First-principles data

PBE gives strontium magnesium fluoride (P2<sub>1</sub>) a formation energy of -3.70 eV per atom.